1. yttrium cobalt manganese fluoride YCoMnF$_{7}$ (space group P2$_{1}$2$_{1}$2$_{1}$, no. 19): r2SCAN+U average volume per atom 13 Å^3/atom
2. WCoPt2 (space group I4/mmm): revTPSS calculated density 18.95 g/cm3, Fermi-level density of states 1.17 per eV per atom
3. actinium rhodium sulfide AcRhS$_{3}$ (space group Pnma, no. 62): r2SCAN+rVV10 heat of formation -1.6 eV per atom
4. La$_{3}$Mn$_{2}$PN$_{4}$ (space group P4/mmm, no. 123): DFT (r2SCAN) magnetization μ_0M (r2SCAN) 0.00 T
5. lanthanum copper oxide LaCuO$_{3}$ (space group Fd$\bar{3}$m, no. 227): r2SCAN+U heat of formation -1.6 eV per atom
6. gadolinium palladium gold selenide Gd$_{2}$PdAuSe$_{5}$ (space group P2$_{1}$/m, no. 11): r2SCAN+rVV10 calculated density 8.60 g/cm3, signed distance to the hull of all other phases (positive above) 108 meV per atom, cohesive energy E$_{c}$ 4.58 eV per atom, Fermi-level density of states 0.26 per eV per atom
7. LiMg$_{3}$Co$_{4}$Mn$_{8}$S$_{16}$ (space group P$\bar{4}$m2, no. 115): DFT (r2SCAN) calculated density 3.19 g/cm3, signed distance to the hull of all other phases (positive above) 40 meV per atom, cohesive energy E$_{c}$ 4.12 eV per atom, Fermi-level density of states 0.14 per eV per atom
8. cubic spinel NiRh$_{2}$O$_{4}$: hybrid DFT (HSE06) maximum local magnetic moment 1.67 Bohr magnetons, magnetization 0.00 T, magnetic energy difference ΔE = E$_{other}$ − E$_{FM}$ (lowest-energy other order) -3 meV per magnetic atom
9. LaNdMn2As2Te2 (space group P3m1): r2SCAN+rVV10 average volume per atom 29 Å^3/atom
10. lithium niobium cobalt boride LiNbCo$_{2}$B$_{8}$ (space group Amm2, no. 38): DFT (r2SCAN) bulk modulus B 241 GPa
11. niobium carbide NbC$_{8}$ (space group P6/mmm, no. 191): DFT (r2SCAN) calculated density 3.72 g/cm3, signed distance to the hull of all other phases (positive above) 471 meV per atom, cohesive energy E$_{c}$ 7.15 eV per atom, Fermi-level density of states 0.19 per eV per atom
12. thulium scandium oxide TmSc$_{3}$O$_{6}$ (space group Ia$\bar{3}$, no. 206): DFT (r2SCAN) calculated density 5.35 g/cm3, signed distance to the hull of all other phases (positive above) 20 meV per atom
13. CoMnO2(BO3) (space group P21/c): r2SCAN+U maximum local magnetic moment 2.60 Bohr magnetons, magnetization 0.48 T, magnetic energy difference ΔE = E$_{other}$ − E$_{FM}$ (lowest-energy other order) 1 meV per magnetic atom
14. ReFe4 (space group Fmmm): DFT (r2SCAN) net spin moment 0.0 Bohr magnetons per atom
15. BeGe$_{2}$Sb$_{2}$ (space group C2/m, no. 12): DFT (r2SCAN) shear modulus of elasticity 44 GPa, elastic modulus (E) 105 GPa
16. ThHf2Fe9 (space group P63/mmc): DFT (r2SCAN) heat of formation -0.1 eV per atom